Task: estimate the DFT-r2SCAN result for IrNi3B2 in C2/m.
Answer: width of hyperbolic range 0.00 eV and mean interband ε2 from 800 to 2500 nm 39

Task: estimate the DFT-r2SCAN result for RuTa3Zr2 in P6_3/mmc.
Answer: width of hyperbolic range 0.00 eV and mean interband ε2 from 800 to 2500 nm 51